1. Li2NbBiO6 (R-3), (11-20) surface, 10.4 Å film: HSE06@PBE calculated lowest direct band-gap energy E_dir 2.496 eV
2. Sc3GaN4 (I4/mmm), (100)-oriented surface, 4.5 Å thick: r2SCAN calculated lowest direct band-gap energy E_dir 1.673 eV